According to PET-OMAD-S (machine-learned potential), In2Al2AsN3 in P3m1 has a mean atomic volume of 15.3 Å3/atom.

According to HISS, Au2GeLaSi in I4mm has a mean atomic volume of 20.0 Å3/atom.